Calculated properties

amorphous HfO2 with 6.7 OH per nm², reaction O-[C6H15Si]* + Hf(NMe2)4 → O-Hf(NMe2)3* + [C6H15Si]NMe2 (Hf(NMe2)4 = tetrakis(dimethylamido)hafnium) at a full inhibitor layer of butyl(dimethylamino)dimethylsilane (bound by SiMe2(nBu)(NMe2) + H* → SiC6H15* + C2H7N; 2.5 per nm²), 1.19 nm² cell / HSE06-D3(BJ)//r2SCAN+rVV10 (remark: not checked against measurements; from a constrained structure, not a true saddle; one patch of a glass that a learned potential made) / ΔE‡ relative to the separated reactants: 3.54 eV / Ea from the adsorbed state: 4.37 eV
clean (0001) surface of ruthenium, reaction [C4H9S]* + TiI4 → I* + [C4H9S]TiI3 at a full inhibitor layer of butanethiol (bound by BuSH → C4H9S* + ½ H2; 5.7 per nm²), 1.57 nm² cell / r2SCAN+rVV10 (remark: not checked against measurements; a higher saddle may lie on the way; an inhibitor lifts off the surface, over an unknown barrier; includes a rearrangement of the surface; the top may be a constrained point on the way into the layer) / ΔE‡ relative to the separated reactants: 1.69 eV
amorphous Al₂O₃ surface with an OH density of 7.2 nm⁻², reaction [C6H6N]* + WOCl4 → Cl* + [C6H6N]WOCl3 at a full inhibitor layer of aniline (bound by aniline + OH* → C6H6N* + H2O; 4.5 per nm²), 1.11 nm² cell / HSE06-D3(BJ)//r2SCAN+rVV10 (remark: not checked against measurements; from a constrained structure, not a true saddle; one patch of a glass that a learned potential made; the constraint may raise the top; the slab has a lower form) / ΔE‡ relative to the separated reactants: 1.44 eV
clean (110) surface of tungsten, reaction Si(OH)(OtBu)3 → Si(OH)(OtBu)2* + OtBu* (Si(OH)(OtBu)3 = tris(tert-butoxy)(hydroxy)silane) at a full inhibitor layer of (dimethylamino)trimethylsilane (bound by SiMe3(NMe2) → SiC5H14N* + ½ H2; 2.0 per nm²), less one molecule per cell,, 1.48 nm² cell / rev-vdW-DF2//r2SCAN+rVV10 (remark: not checked against measurements; an unconfirmed saddle) / ΔE‡ relative to the separated reactants: 1.05 eV / Ea from the adsorbed state: 2.30 eV / ETS(inhibited) − ETS(uninhibited), each at its best site: 2.54 eV
clean tungsten-terminated WC(0001), reaction Ru(tmm)(CO)3 → Ru(tmm)(CO)2* + CO* (Ru(tmm)(CO)3 = tricarbonyl(trimethylenemethane)ruthenium) at a full inhibitor layer of aniline (bound by aniline → C6H6N* + ½ H2; 3.4 per nm²), less one molecule per cell,, 0.88 nm² cell / r2SCAN+rVV10 (remark: not checked against measurements; a higher saddle may lie on the way; a spectator ligand has slipped on or left its metal; the layer has a lower form) / ΔE‡ relative to the separated reactants: -1.26 eV / Ea from the adsorbed state: 0.50 eV / ETS(inhibited) − ETS(uninhibited), each at its best site: 4.66 eV
clean (0001) surface of cobalt, reaction [C4H10O3P]* + Ru(tmm)(CO)3 → [C4H10O3P]Ru(tmm)(CO)2* + CO (Ru(tmm)(CO)3 = tricarbonyl(trimethylenemethane)ruthenium) at a full inhibitor layer of butylphosphonic acid (bound by BuPO3H2 → PC4H10O3* + ½ H2; 5.4 per nm²), less one molecule per cell,, 1.47 nm² cell / optB88-vdW//r2SCAN+rVV10 (remark: not checked against measurements; an unconfirmed saddle; the top may be a constrained point on the way into the layer) / ΔE‡ relative to the separated reactants: 2.94 eV / Ea from the adsorbed state: 3.81 eV
pristine (100) surface of TiN, reaction Ru(cymene)(chd) → Ru(chd)* + cymene* (Ru(cymene)(chd) = (1,3-cyclohexadiene)(p-cymene)ruthenium) at a full inhibitor layer of aniline (bound by aniline → C6H6N* + ½ H2; 4.5 per nm²), 1.78 nm² cell / optB88-vdW//r2SCAN+rVV10 (remark: not checked against measurements; a surface atom is drawn up, over an unknown barrier; from a constrained structure, not a true saddle; its electronic state is in doubt) / ΔE‡ relative to the separated reactants: 5.11 eV / Ea from the adsorbed state: 5.94 eV / ETS(inhibited) − ETS(uninhibited), each at its best site: 5.49 eV
methylated amorphous SiO₂ with 2.8 × 10¹⁴ Si-CH₃/cm² and 1.4 × 10¹⁴ OH/cm² (SiOCH model), reaction O-H* + SiH(NMe2)3 → O-SiH(NMe2)2* + HNMe2 (SiH(NMe2)3 = tris(dimethylamino)silane) at a full inhibitor layer of (dimethylamino)trimethylsilane (bound by SiMe3(NMe2) + H* → SiC3H9* + C2H7N; 0.7 per nm²), 1.45 nm² cell / optB88-vdW//r2SCAN+rVV10 (remark: not checked against measurements; one patch of a glass that a learned potential made; the slab may have a lower form) / ΔE‡ relative to the separated reactants: 1.04 eV / Ea from the adsorbed state: 2.07 eV / ETS(inhibited) − ETS(uninhibited), each at its best site: 1.64 eV / energy change of reaction from isolated reactants to adsorbed products: -0.82 eV / E(separated products) − E(separated reactants): -0.50 eV
native cobalt oxide, modelled as wurtzite CoO(0001) with 5.7 bridging OH/nm², reaction [C4H10O3P]* + Ru(tmm)(CO)3 → [C4H10O3P]Ru(tmm)(CO)2* + CO (Ru(tmm)(CO)3 = tricarbonyl(trimethylenemethane)ruthenium) at a full inhibitor layer of butylphosphonic acid (bound by BuPO3H2 → PC4H10O3* + H*; 2.8 per nm²), 1.40 nm² cell / optB88-vdW//r2SCAN+rVV10 (remark: not checked against measurements; an unconfirmed saddle; this method nearly closes the oxide's gap) / ΔE‡ relative to the separated reactants: 0.88 eV / Ea from the adsorbed state: 1.74 eV
clean (111) surface of copper, reaction [C4H9S]* + SiH(NMe2)3 → NMe2* + [C4H9S]SiH(NMe2)2 (SiH(NMe2)3 = tris(dimethylamino)silane) at a full inhibitor layer of butanethiol (bound by BuSH → C4H9S* + ½ H2; 6.1 per nm²), 1.48 nm² cell / r2SCAN+rVV10 (remark: not checked against measurements; a surface atom is drawn up, over an unknown barrier; an inhibitor lifts off the surface, over an unknown barrier; from a constrained structure, not a true saddle) / ΔE‡ relative to the separated reactants: 5.10 eV / Ea from the adsorbed state: 5.52 eV
(NH₂ + H)/Si(100)-(2×1) (1 NH₂ and 1 H per dimer, all NH₂ on the same side of the row), reaction N-H* + Hf(MeCp)2Me(OMe) → N-Hf(MeCp)2(OMe)* + CH4 (Hf(MeCp)2Me(OMe) = methoxo(methyl)bis(methylcyclopentadienyl)hafnium), 1.18 nm² cell / rev-vdW-DF2//r2SCAN+rVV10 (remark: r2SCAN+rVV10 missed its lab check on barriers) / ΔE‡ relative to the separated reactants: 0.34 eV
bare Mo(110), reaction InCp → In* + C5H5* (InCp = (cyclopentadienyl)indium) at a full inhibitor layer of butanethiol (bound by BuSH → C4H9S* + ½ H2; 5.9 per nm²), 1.54 nm² cell / r2SCAN+rVV10 (remark: not checked against measurements; a higher saddle may lie on the way; from a constrained structure, not a true saddle; other bonds change too; the inhibitors move aside, over an unknown barrier; the top may be a constrained point on the way into the layer) / ΔE‡ relative to the separated reactants: 1.99 eV / ETS(inhibited) − ETS(uninhibited), each at its best site: 4.58 eV
amorphous MoO3 with 4.1 OH per nm² (a model of molybdenum's native oxide), carrying the product of Ru(cymene)(chd) → Ru(cymene)* + chd, reaction Ru(cymene)* + H2 → Ru(H2)* + cymene, 1.46 nm² cell / r2SCAN+rVV10 (remark: not checked against measurements; a lower path may exist; from a constrained structure, not a true saddle; one patch of a glass that a learned potential made; the precursor's own reaction is doubtful) / ΔE‡ relative to the separated reactants: 0.90 eV